Simulation summary

When the reaction HCl(g) → HCl(surface, split or whole) on hydroxylated α-quartz SiO₂(0001) (9.7 geminal silanols/nm²) after adsorption of 4.2 HCl/nm² (1.44 nm² cell) is calculated with RPA@PBEsol//r2SCAN+rVV10 (remark: not checked against measurements), the ΔE_r averaged over coverage from 0 to this value is -0.13 eV.
We ran HSE06 on the Al–Li complex (Al_Hf–Liᵢ) in monoclinic HfO₂ (P2₁/c) (in its lowest form at each charge) (remark: the supercell may bias an open shell's anisotropy; not checked against measurements) and found that its change in formation energy per unit tensile biaxial strain in the (001) plane for charge state +1 with the Fermi level at the valence band maximum is 120 meV/% and its strain coefficient of the formation energy for uniaxial stress along [100], tension positive, charge state q = +1, E_F = VBM is 56 meV/%.
We ran binary-encounter-Bethe (BEB) theory on Hartree-Fock orbitals with an ωB97M-V threshold on gaseous HfF2(NH3) (name: amminedifluorohafnium) (remark: not checked against measurements; Hartree-Fock's electronic state may differ from DFT's; the spin-orbit correction may lower a closed shell slightly too much) and found that its total electron ionization cross section at 8 eV is 0.890 Å², its total electron ionization cross section at 10 eV is 1.89 Å², its total electron ionization cross section at 12 eV is 2.66 Å², its total electron ionization cross section at 15 eV is 3.46 Å², its total electron ionization cross section at 20 eV is 4.83 Å² and its total electron ionization cross section at 30 eV is 7.21 Å².
We ran r2SCAN on the Ta interstitial (Taᵢ) in cassiterite (SnO₂) and found that its closest tantalum–oxygen distance, charge state +5 is 1.89 Å and its closest tantalum–oxygen distance, charge state +3 is 1.89 Å.
When an In atom (bonded to 5 O; 3.87 Å from the defect) at interstitial H (charge -1; as H on metal; nearest metals Zn at 1.7 Å, In at 1.9 Å, Zn at 2.9 Å, In at 2.9 Å and In at 3.4 Å) in InGaZnO₄ in a low-density amorphous state at 5.53 g/cm³ is calculated with HSE06 on r2SCAN geometries (remark: such values missed their lab check, which had only other elements; a learned potential made the glass; usually not the lowest form at this charge), the ¹¹⁵In quadrupolar coupling constant C_Q is 294 MHz.
When the gas-phase dissociative electron attachment e⁻ + Co(C2Me2)(CO)(NO) → Co(C2Me2)(NO)⁻ + CO (C2Me2: 2-butyne) is calculated with r2SCAN-D4//ωB97X-D3(BJ) (remark: not checked against measurements), the thermochemical threshold at 0 K is 0.87 eV.
We ran optB88-vdW//rev-vdW-DF2 on the reaction CH3CH2CH2C* → CH2CH2CH2C* + H* on Ru(0001) (remark: the same calculation in rev-vdW-DF2 missed its lab check) and found that its activation energy from the adsorbed reactant is 0.77 eV.
When the etch step PF3(g) → F (on 1 Al) + PF2 (on 1 Al and 1 O) (PF3 breaking its P-F bond) on bare α-Al₂O₃(0001) slab (1.37 nm² cell) is calculated with r2SCAN+rVV10, the ZPE correction to the activation energy from the adsorbed state is -0.02 eV, the ΔE_ZPE of the transition state vs. separated reactants is 0.00 eV, the ZPE(adsorbed reactant state) − ZPE(separated reactants) is 0.02 eV and the zero-point energy correction to the reaction energy relative to the separated reactants is 0.01 eV.
We ran LC-ωPBE-D3(BJ)/SMD//B3LYP-D4 on the cleavage of the Si–Si bond in the Si cluster model Si(SiH₃)(OH)F-SiH₃ by aqueous HF₂⁻ (3 further explicit waters, etchant at 1 mol/L, associative path) (remark: this method missed its lab check) and found that its Gibbs energy ΔG of the post-reactive complex relative to the reactants at infinite separation (25 °C) is -112.3 kJ/mol.
When Mo in place of one Ru atom 2.2 Å below the Ru/Si-terminated CsCl-type RuSi(110) surface is calculated with rev-vdW-DF2, the height h of Mo above the top atoms of the bare surface is -2.21 Å, the shift of Mo from its lattice site is 0.00 Å, the distance from the molybdenum atom to its nearest silicon neighbor is 2.49 Å, the distance from the molybdenum atom to its nearest ruthenium neighbor is 2.95 Å, the q_Bader(Mo) is 0.03 e and the maximum atomic displacement d_max in the host is 0.07 Å.
We ran PBEsol + Landauer transport on asymmetric CSL grain boundary in bcc W (Σ = 27, 35.4°, (1 -4 1)/(-11 -4 5)) with an C interstitial (site ranked 41 of 77 from the most stable by a learned potential, 0.78 solute atoms per nm²) (remark: the same calculation in r2SCAN missed its lab check on pure metals' clean boundaries) and found that its additional specific resistance due to the solute is 0.087 fΩ m², its resistance–area product (RA) is 1.45 fΩ m², its mean reflection coefficient for electrons arriving from the (1 -4 1) grain is 58.1 %, its mean reflection coefficient for electrons arriving from the (-11 -4 5) grain is 57.3 % and its Landauer conductance per unit cross-sectional area is 0.3972 ×10¹⁵ S/m².
When the F_O substitution in the TiN(001)/amorphous ZrO₂/TiN(001) sandwich containing 5.2 extra O per nm² (1.9 Å from the electrode's outer plane at interface 1, at a site bonded to 1 Ti + 2 Zr, 8.6×10¹³ per cm²) is calculated with LAK (remark: one site in one model), the defect-induced gain in Bader electrons of the electrode is 0.35 and the fluorine Bader charge is -0.81 e.
We ran r2SCAN on r2SCAN+rVV10 geometries on a free-standing (001) slab of polar orthorhombic (Pca21) Hf₀.₅Zr₀.₅O₂ with 6 cation layers (polar axis c, Hf and Zr in alternate planes, with 1 × (O replaced by 2 Cl) on each face per 26 Å² cell, faces named by its polarization as cut) (remark: not checked against measurements; the film left that phase as it relaxed, and what it became depends on the search) and found that its surface excess energy per unit area, averaged over the top and bottom surfaces and referenced to the crystal and free HCl and H₂O at 0 K is 1.108 J/m2, its energy measured from bulk monoclinic (P21/c) and reservoirs of free HCl and H₂O at 0 K is 360.2 meV per cation and its vacuum level on the side the polarization points toward minus that on the opposite side is -0.07 eV.
When a Zn atom (bonded to 4 O; 2.94 Å from the defect) at interstitial H (charge -1; as H on metal; nearest metals Zn at 1.8 Å, Zn at 1.9 Å, In at 2.1 Å, Zn at 2.9 Å and Zn at 3.0 Å) in amorphous In-Zn mixed oxide with a molar In-to-Zn ratio of 1:3 is calculated with HSE06 on r2SCAN geometries (remark: such values missed their lab check; a learned potential made the glass; usually not the lowest form at this charge), the QCC C_Q for Zn-67 is -20.8 MHz.
When a 2-atom Ru cluster on bare NiSi(010), in the setting Pnma, whose b is the shortest axis (lowest form found, including any reaction with the surface) is calculated with r2SCAN+rVV10 (remark: it reacts with the surface, and a lower structure may well be missing; the thin slab distorts; the surface is metastable, as it has a lower form), the shortest Ru-Ru bond length in the cluster is 2.95 Å, the closest contact with a surface Si atom is 2.28 Å, the overall charge state of the cluster from Bader charge analysis is -1.66 e, the Hirshfeld net spin population N↑ − N↓ of the cluster is 0.0 μ_B and the binding energy of the cluster to the surface, relative to the free cluster in the same frozen geometry (positive if bound) is 12.54 eV.
When ethylenediamine-assisted hydrolysis of the Si–O bond in the low-k organosilicate cluster model Si(OSiH₃)₂(CH₃)–OSiH₃ in aqueous solution (3 further explicit waters, etchant at 1 mol/L, associative path) is calculated with ωB97M-V/C-PCM//B3LYP-D4 (remark: this method missed its lab check; the change with temperature is unreliable), the log10 of the Eyring rate constant per bond (s⁻¹) at 80 °C and 1 M etchant is 2.1.
We ran scalar-relativistic ωB97M-V on an isolated pair of neutral Co and Se atoms (lowest electronic state found, head-on collision, by centre-of-mass energy) (remark: not checked against measurements) and found that its minimum interatomic separation R_min in a collision at 1 eV is 1.658 Å, its minimum interatomic separation R_min in a collision at 3 eV is 1.587 Å, its minimum interatomic separation R_min in a collision at 10 eV is 1.439 Å, its minimum interatomic separation R_min in a collision at 30 eV is 1.243 Å, its minimum interatomic separation R_min in a collision at 100 eV is 1.000 Å and its minimum interatomic separation R_min in a collision at 300 eV is 0.788 Å.
When the loss of one Si atom from adsorbed SiSiSi to the Mo(110) surface, leaving Si₂* and Si* is calculated with rev-vdW-DF2 (remark: not checked against measurements), the Δ_rE for separately adsorbed species is -0.18 eV.
We ran DD-PBE0 on HSE06 geometries on a native N interstitial (Nᵢ) in β-Si₃N₄ (charge 0, spin 1/2, about Cs symmetry, nucleus: Si with 4 N at 1.72 to 1.74 Å, 4.25 Å from the atom with the most spin, mean of 2 alike) and found that its atomic spin population (Voronoi partitioning) is 0.003 electrons.
When gaseous IrF5I is calculated with ωB97M-V//ωB97X-D3(BJ) (remark: the doublet is spin-contaminated, so the true gap may be twice this; strong spin-orbit coupling is left out), the energy of the doublet relative to the quartet is 4.7 kJ/mol.
We ran a collision-limit estimate on CCSD(T)//PBE0-D3(BJ) on the gas-phase reaction In(NHtBu)3 → In(NHtBu)2 + NHtBu (remark: not checked against measurements) and found that its log10(k∞,max/s⁻¹) at 200 °C is -10.4, its log10(k∞,max/s⁻¹) at 300 °C is -5.0 and its log10(k∞,max/s⁻¹) at 400 °C is -1.2.
We ran r2SCAN molecular dynamics on one impact of a neutral 36 eV Ar atom on C(0001) (graphite) (incident along the normal, aimed at a point 0.1 Å from the highest C atom, on a line that passes 0.10 Å from C at the top and 1.36 Å from C at the top, slab at 0 K, depths below the host's highest atom, negative above it) (remark: one trajectory, not a mean) and found that its depth of the incident particle at 1 fs is -3.42 Å, its depth of the incident particle at 5.9 fs is -2.77 Å, its depth of the incident particle at 10.9 fs is -2.12 Å, its depth of the incident particle at 16.2 fs is -1.48 Å, its depth of the incident particle at 21.7 fs is -0.99 Å and its depth of the incident particle at 24.6 fs is -0.82 Å.
We ran r2SCAN+rVV10 on initially unpassivated aluminum (110) surface with bromine adsorbed to an areal density of 1.1 atoms/nm² (0.90 nm² cell) and found that its initial-state mean Bader charge of the surface aluminum atoms that go on to bond 1 added Br is -0.07 e, its average Bader charge on surface Al atoms with 1 added Br, after surface modification is 0.73 e, its avg. Al-Al back bond length, surface before modification, intact bonds, surface Al with 1 added Br is 2.790 Å and its mean Al–Al back-bond length after modification, intact back bonds of surface Al bonded to 1 added Br is 2.844 Å.
We ran CCSD(T)//PBE0-D3(BJ) on the gas-phase reaction AlH2(hmds) → AlH + SiMe3(NHSiMe3) (hmds: bis(trimethylsilyl)amido) (remark: not checked against measurements) and found that its ΔH_rxn at 298 K is 211.6 kJ/mol.